Ti5IrPd4 (P4/mmm) | r²SCAN | largest spin moment within a sphere 0.66 μB
Mn8CrSc3 (P1) | r²SCAN | largest spin moment within a sphere 3.62 μB
RuK3O4F (I4/mcm) | r²SCAN | largest spin moment within a sphere 0.80 μB
Cr3Na5F14 (P21/c) | r²SCAN+U | largest spin moment within a sphere 2.40 μB | mean spin splitting in the top 1 eV of filled states 0.003 eV | mean spin splitting in the bottom 1 eV of empty states 0.003 eV